Computed values

r2SCAN+rVV10, at 0 K, by one route predicts that RbBiFe2O5 in Cmc21 has a spontaneous polarization of 34.8 μC cm⁻².

r2SCAN, at 0 K, by one route predicts that SrFe₂O₄ in Cm, No. 8 has a spontaneous polarization of 11.8 μC cm⁻².

r2SCAN+rVV10, at 0 K, by one route predicts that silver chromium diselenide in R3m, No. 160 has a spontaneous polarization of 13.6 μC cm⁻².

r2SCAN+U, at 0 K, by one route gives CsFeO2 in Ima2 a spontaneous polarization of 1.5 μC cm⁻².